First-principles data

Q: What does HSEsol+SOC give for AgInGa$_5$ (P4/mmm)?
A: The near-Fermi-level density of states (DOS, window half-width ≈ 0.2 eV) is 0.252 states/eV per atom.

Task: estimate the HSE result for B$_4$N$_2$PSb (Cm) (ε$_{biax}$ = -3% in the (100) plane, all other strains zero).
Answer: near-Fermi-level density of states (DOS, window half-width ≈ 0.2 eV) 0.072 states/eV per atom

Task: estimate the BEEF-vdW result for Ni$_4$Pd$_3$ (I4/mmm).
Answer: near-Fermi-level density of states (DOS, window half-width ≈ 0.2 eV) 1.370 states/eV per atom, spin polarisation of the electronic states near the Fermi level -71.90 % and largest local spin magnetic moment μ$_{spin}$ 0.763 μB

Task: estimate the MVS result for Ba$_2$LuWO$_6$ (P4/mmm) (uniaxially strained by +2% along [100]).
Answer: near-Fermi-level density of states (DOS, window half-width ≈ 0.2 eV) 0.120 states/eV per atom

Task: estimate the HSE result for Y$_2$Fe$_2$In (Cmmm) (-0.8% (010) biaxial strain).
Answer: near-Fermi-level density of states (DOS, window half-width ≈ 0.2 eV) 0.529 states/eV per atom, energy difference ΔE with respect to the unstrained lattice 1.256 meV atom⁻¹ and half-trace of the in-plane stress tensor (compression negative) -1.264 GPa

Task: estimate the GGA-PBEsol result for YNiCu (Pmma) (-1% biaxial strain in the (100) plane).
Answer: near-Fermi-level density of states (DOS, window half-width ≈ 0.2 eV) 0.673 states/eV per atom, energy difference ΔE with respect to the unstrained lattice 1.221 meV atom⁻¹ and half-trace of the in-plane stress tensor (compression negative) -0.892 GPa

Task: estimate the HSE03 result for ScTi$_2$N$_3$ (P-3m1).
Answer: near-Fermi-level density of states (DOS, window half-width ≈ 0.2 eV) 0.258 states/eV per atom

Q: What does r2SCAN+rVV10 give for MoW2Se3Te3 (P3m1)?
A: The near-Fermi-level density of states (DOS, window half-width ≈ 0.2 eV) is 0.337 states/eV per atom.